Simulation summary

At the DFT (r2SCAN) level, CsIO3 [R3m] shows a u$_{rms}$ of Cs along c at 298 K of 0.138 Å, a Cs RMS displacement ⊥ c at 298 K of 0.138 Å, a u$_{rms}$ of I along c at 298 K of 0.104 Å, an I RMS displacement ⊥ c at 298 K of 0.112 Å, a u$_{rms}$ of O along c at 298 K of 0.154 Å and an O RMS displacement ⊥ c at 298 K of 0.155 Å.
At the r2SCAN+U level, KCrV2O7 [P2/c] shows a root-mean-square displacement of potassium atoms along a at 298 K of 0.146 Å, a √⟨u_b²⟩ of K at 298 K of 0.129 Å, a u$_{rms}$ of K along c at 298 K of 0.130 Å, a root-mean-square displacement of chromium atoms along a at 298 K of 0.080 Å, a √⟨u_b²⟩ of Cr at 298 K of 0.059 Å and a u$_{rms}$ of Cr along c at 298 K of 0.059 Å.
At the r2SCAN+rVV10 level, Sr$_{3}$As$_{4}$ [No. 43] shows a root-mean-square displacement of strontium atoms along a at 298 K of 0.104 Å, a √⟨u_b²⟩ of Sr at 298 K of 0.103 Å, a u$_{rms}$ of Sr along c at 298 K of 0.104 Å, a root-mean-square displacement of arsenic atoms along a at 298 K of 0.107 Å, a √⟨u_b²⟩ of As at 298 K of 0.101 Å and a u$_{rms}$ of As along c at 298 K of 0.100 Å.
At the DFT (r2SCAN) level, ZrNb$_{3}$O$_{6}$ [No. 148] shows a u$_{rms}$ of Zr along c at 298 K of 0.058 Å, a Zr RMS displacement ⊥ c at 298 K of 0.058 Å, a u$_{rms}$ of Nb along c at 298 K of 0.053 Å, a Nb RMS displacement ⊥ c at 298 K of 0.056 Å, a u$_{rms}$ of O along c at 298 K of 0.075 Å and an O RMS displacement ⊥ c at 298 K of 0.075 Å.
According to r2SCAN+U, BiVO(PO$_{4}$) [No. 2] has a root-mean-square displacement of bismuth atoms along a at 298 K of 0.079 Å, a √⟨u_b²⟩ of Bi at 298 K of 0.069 Å, a u$_{rms}$ of Bi along c at 298 K of 0.085 Å, a root-mean-square displacement of vanadium atoms along a at 298 K of 0.070 Å, a √⟨u_b²⟩ of V at 298 K of 0.075 Å and a u$_{rms}$ of V along c at 298 K of 0.076 Å.
According to DFT (r2SCAN), LiCaSb [No. 62] has a root-mean-square displacement of lithium atoms along a at 298 K of 0.150 Å, a √⟨u_b²⟩ of Li at 298 K of 0.122 Å, a u$_{rms}$ of Li along c at 298 K of 0.123 Å, a root-mean-square displacement of calcium atoms along a at 298 K of 0.102 Å, a √⟨u_b²⟩ of Ca at 298 K of 0.106 Å and a u$_{rms}$ of Ca along c at 298 K of 0.116 Å.
At the DFT (r2SCAN) level, Pt$_{2}$CdZn [No. 123] shows a u$_{rms}$ of Pt along c at 298 K of 0.078 Å, a Pt RMS displacement ⊥ c at 298 K of 0.075 Å, a u$_{rms}$ of Cd along c at 298 K of 0.081 Å, a Cd RMS displacement ⊥ c at 298 K of 0.078 Å, a u$_{rms}$ of Zn along c at 298 K of 0.081 Å and a Zn RMS displacement ⊥ c at 298 K of 0.080 Å.
At the r2SCAN+U level, Sr$_{2}$CoRuO$_{6}$ [No. 12] shows a root-mean-square displacement of ruthenium atoms along a at 298 K of 0.052 Å, a √⟨u_b²⟩ of Ru at 298 K of 0.056 Å, a u$_{rms}$ of Ru along c at 298 K of 0.052 Å, a root-mean-square displacement of oxygen atoms along a at 298 K of 0.090 Å, a √⟨u_b²⟩ of O at 298 K of 0.096 Å and a u$_{rms}$ of O along c at 298 K of 0.088 Å.